When an In atom (bonded to 5 O; 3.96 Å from the defect) at an O vacancy holding two H (charge +2; as one H on metal and a hydroxyl; the missing O was bonded to 2 In and 2 Zn; nearest metals In at 1.9 Å, In at 2.1 Å, Zn at 2.4 Å, Zn at 3.1 Å and Ga at 3.6 Å) in low-density non-crystalline InGaZnO<sub>4</sub> (mass density 5.53 g/cm³) is calculated with LAK on r²SCAN geometries (remark: such values missed their lab check, which had only other elements; a learned potential made the glass), the quadrupole coupling C_Q of ¹¹⁵In is 295 MHz.